Simulation summary

Calculations on the (10-11) facet of intermetallic Zr2VAl3 (space group R-3m, no. 166) with r2SCAN yield an E_surf of 1.93 J/m².
With r2SCAN, we obtain for CuSbS (space group Pnma) an enthalpy of formation of -0.20 eV atom⁻¹.
Calculations on half-Heusler ZrRhSb with DD-RSH-CAM with spin-orbit coupling yield an offset of the lowest direct gap above the band gap calculated with DD-RSH-CAM of 0.99 eV.
With r2SCAN, we obtain for the (100) surface of ZrFe3Si2 (space group C2/m) an E_surf of 2.04 J/m².
With r2SCAN, we obtain for the (001) surface of Ca3MgGe2O8 (space group P21/c) an E_vac − E_VBM of 6.14 eV.
Calculations on the (110) facet of AcGaO3 (actinium gallium oxide) (space group Pm-3m, no. 221) with r2SCAN yield an E_surf of 1.41 J/m².
With r2SCAN, we obtain for the (211) facet of Ti6CN2 (space group P4_2/mnm, no. 136) an E_surf of 2.75 J/m².
Calculations on GaHf6N3 (gallium hafnium nitride) (space group P2_1/m, no. 11) with r2SCAN yield a V/N of 15.3 Å3/atom.
With the study of a defect (r²SCAN, against HSE06's band edges), we obtain for the point defect H(i) in Al2CO (space group R-3m, no. 166) a defect formation energy (DFE) with EF at the center of the band gap, under defect-favoring growth conditions of 1.78 eV.
Calculations on MgCdSeS (space group P3m1) with r²SCAN+rVV10 yield a magnetic moment of 0.00 μB per atom.
With r2SCAN, we obtain for intermetallic CaZnGa3 (space group I4mm, no. 107) a bulk elastic modulus of 64 GPa.
Calculations on Hf2Si (hafnium silicide) (space group I4/mcm, no. 140) with LDA yield a magnetic moment of 0.00 μB per atom.
Calculations on intermetallic ThCu2Al5 (space group Immm, no. 71) with r2SCAN yield an average energy of a set of vacancies of 0.68 eV.
With r²SCAN+rVV10, we obtain for the (101) facet of CdBiSb (cadmium bismuth antimonide) (space group P1, no. 1) an E_surf of 0.46 J/m².
Calculations on intermetallic Pr2Cu5Al5 (space group Pmmm, no. 47) with r2SCAN yield an average energy of a set of vacancies of 0.87 eV.
With r2SCAN, we obtain for the (211) facet of Pr3TlN (praseodymium thallium nitride) (space group Pm-3m, no. 221) a work function of 2.69 eV.
With r2SCAN, we obtain for the (11-1) facet of Hg12Cd11CrO24 (mercury cadmium chromium oxide) (space group C2/m, no. 12) an E_surf of 0.60 J/m².
With RPA, on RPBE's structures, we obtain for the (201) facet of MgTi3N4 (magnesium titanium nitride) (space group Cmmm, no. 65) an E_ads^RPA(CO) of -0.29 eV.
With r2SCAN, we obtain for PtSc6S4 (space group Cmcm) a V/N of 18.7 Å3/atom.
Calculations on the (10-12) facet of La5Sb3 (lanthanum antimonide) (space group P6_3/mcm, no. 193) with r²SCAN+rVV10 yield an E_surf of 0.92 J/m².
Calculations on LaVN3 (lanthanum vanadium nitride) (space group P1, no. 1) with r2SCAN yield an enthalpy of formation of -1.26 eV atom⁻¹.
Calculations on TmFe4B (space group P6/mmm) with r2SCAN yield a bulk elastic modulus of 158 GPa.
Calculations on intermetallic CaCu5In (space group R-3m, no. 166) with r2SCAN yield a V/N of 15.5 Å3/atom.
Calculations on Pr4Mg5Ge6 (praseodymium magnesium germanide) (space group Cmc2_1, no. 36) with r2SCAN yield an enthalpy of formation of -0.72 eV atom⁻¹.